| crystal | system | functional | remark | Bader atomic charge q(C) in the electronic ground state [e] | Bader charge on C in the core-hole state, including the charge of the hole [e] | gain in QTAIM electron population of the adsorbate due to the core hole (exaggerates the charge transfer) |
|---|---|---|---|---|---|---|
| dried amorphous SiO2, with strained, exposed Si and 1.4 free OH per nm² | C atom (bonded to 3 H and O) of intact adsorbed SiMe3(OMe), coverage 0.69 per nm² | r2SCAN on r2SCAN+rVV10 geometries | one small patch, and a learned potential made the glass; the surface is metastable, as it has a lower form | 0.42 | -0.60 | 0.10 |